First-principles data

| Compound | Symmetry | System | Method | Remark | Voronoi spin population of the atom [electrons] | s contribution to the site's PAW-sphere spin magnetisation [electrons] | PAW-sphere p spin population of the atom [electrons] | d-orbital spin population in the atom's PAW sphere [electrons] |
|---|---|---|---|---|---|---|---|---|
| diamond cubic Si | Fd-3m | vacancy of Si next to interstitial H, charge -1, spin 1, about C3v symmetry, nucleus: Si with 4 Si at 2.36 to 2.37 Å, 3.98 Å from the atom with the most spin, mean of 6 alike | HSE06 | the ground state is unsure | 0.032 | 0.003 | 0.011 | 0.001 |